HSE06 band edges on the r²SCAN+rVV10 line-up run on metal-ferroelectric-metal stack of (001)-oriented Pca2_1 Hf0.5Zr0.5O2 and Ni(001) electrodes at zero bias, ferroelectric: ordered alloy, 10 cation layers, single domain, electrodes: FCC Ni strained to the ferroelectric, interfaces: abrupt, polarization reference: cubic fluorite (remark: this method missed its lab check) finished: electron barrier (interface that the polarization points away from) = 2.36 eV, electron barrier (interface that the polarization points toward) = 2.83 eV, hole barrier (interface that the polarization points away from) = 3.40 eV, hole barrier (interface that the polarization points toward) = 2.92 eV
r²SCAN+rVV10//rev-vdW-DF2 run on reaction SiH3N(CH3)2* → N(CH3)2* + SiH3* on Si-terminated PtSi(011) (axes b < a < c) precovered with 3.8 N(CH3)2 per nm², slab area 1.58 × 10⁻¹⁴ cm² per cell (remark: the same calculation in rev-vdW-DF2 missed its lab check on clean surfaces' barriers; it binds differently on the clean surface) finished: energy of the transition state less that on the clean surface, both relative to the gas = 0.88 eV
r²SCAN ΔSCF run on monoclinic zirconium oxide, Ca dopant on a Zr site next to an O vacancy, charge 0, on the O site with 3 Zr at 2.05 to 2.16 Å, atom: O with 2 Zr at 1.98 to 2.08 Å and 1 Ca at 2.20 Å, 2.2 Å from the defect (remark: such values missed their lab check) finished: core-level O 1s binding-energy shift (relative to the same site in the perfect crystal) = -0.55 eV, core-level O 1s binding-energy shift (relative to the mean over O's sites in the perfect crystal) = -0.78 eV, initial-state part of the O 1s shift (relative to the same site in the perfect crystal) = -0.59 eV, final-state (screening) part of the O 1s shift (relative to the same site in the perfect crystal) = 0.04 eV
binary-encounter-Bethe (BEB) theory on G0W0 levels//ωB97X-D3(BJ) run on gaseous Sn(SH)3, name: tris(sulfanyl)tin (remark: not checked against measurements) finished: total electron-impact ionization cross section at 70 eV = 17.2 Å², total electron-impact ionization cross section at 100 eV = 15.8 Å², total electron-impact ionization cross section at 200 eV = 11.5 Å², total electron-impact ionization cross section at 500 eV = 6.33 Å², total electron-impact ionization cross section at 1000 eV = 3.73 Å²